Computed values

## TaInBa2O6 (space group Fm-3m), Lu incorporated on the Ba sublattice, 1 in 8
WC results
remark: doubtful: it includes the strain energy of another functional's geometry
substitution energy: 2.45 eV

## Cu2Ni2Ru (10-11) (space group R-3m), 4.4 Å film
rev-vdW-DF2 results
density of states within about 0.2 eV of the Fermi level: 1.372 states/eV per atom

## Al5Rh2 (space group P6_3/mmc), Mo incorporated on the Rh sublattice (12-fold site), 1 in 8
PBEsol results
substitution energy: 2.50 eV

## ZnCu2SiS2Se2 (space group C2)
r2SCAN results
bulk modulus: 80 GPa

## TiHfN2 (11-20) (space group R-3m), 7.7 Å film
optB88-vdW results
work function: 3.44 eV

## Al2CuIr2FeTi2 (space group P-4m2), Au incorporated on the Cu sublattice, 1 in 4
TM results
density of states within about 0.4 eV of the Fermi level: 0.489 states/eV per atom
spin polarisation near the Fermi level: 34.74 %
net spin moment of the cell: 1.767 μB
largest spin moment on one atom: 0.757 μB

## Ru5Mo2W (space group Fmm2), neutral Mo antisite on the W site, 32-atom cell
r2SCAN results
density of states within about 0.4 eV of the Fermi level: 0.811 states/eV per atom

## CuK4CsO2Se (space group P4/mmm), N incorporated on the O sublattice, 1 in 8
PBEsol results
net spin moment of the cell: 1 μB
largest spin moment on one atom: 0.382 μB